DFT results

At the r²SCAN level, YMnNiGe2 (I-4m2) (remark: doubtful: it includes the strain energy of another functional's geometry) shows a formation energy from the elements of -0.65 eV/atom.
According to PET-MAD-S 1.6 (machine-learned potential), Fr4MgP2 (R-3m) has a formation energy from the elements of -0.38 eV/atom.
At the LDA level, Ta2MoCoIr2Si3 (Amm2) (remark: doubtful: it includes the strain energy of another functional's geometry) shows a formation energy from the elements of -0.65 eV/atom.
According to r²SCAN, ordered Y2Te0.75Se0.25 (Amm2) has a formation energy from the elements of -1.00 eV/atom.
At the vdW-DF2 level, CrRuBr6 (C2/m) (remark: doubtful: it includes the strain energy of another functional's geometry) shows a formation energy from the elements of -0.69 eV/atom.
According to GGA-PBEsol, CaNiF5 (Immm) (remark: doubtful: it relaxed to a cell whose proportions differ from the given one's by over 8%) has a formation energy from the elements of -2.58 eV/atom.
According to r²SCAN, Cs2LiMnI6 (P-3m1) has a formation energy from the elements of -1.40 eV/atom.
According to r²SCAN, MgPd5Ga2 (I4/mmm) has a formation energy from the elements of -0.63 eV/atom.
According to PET-MAD-S 1.6 (machine-learned potential), FrKCuAuTe2 (P3m1) has a formation energy from the elements of -0.70 eV/atom.
At the LAK level, Ba2TaSnO6 (P4/mmm) (remark: doubtful: it includes the strain energy of another functional's geometry) shows a formation energy from the elements of -2.87 eV/atom.
At the rVV10 level, C8H6N2O2S4 (P-1) shows a formation energy from the elements of -0.22 eV/atom.
According to MS-B86bl, EuPd2Si2 (P4/nmm) has a formation energy from the elements of -0.82 eV/atom.
According to r²SCAN, BaIrRh2In4 (R-3m) has a formation energy from the elements of -0.41 eV/atom.
According to SevenNet-0 (machine-learned potential), Ta3Au5 (P4/mmm) has a formation energy from the elements of -0.12 eV/atom.
At the r²SCAN level, Sr2CaRuO6 (I4/m) shows a formation energy from the elements of -2.40 eV/atom.
According to GGA-PBEsol, NaLiHfF6 (P312) has a formation energy from the elements of -3.44 eV/atom.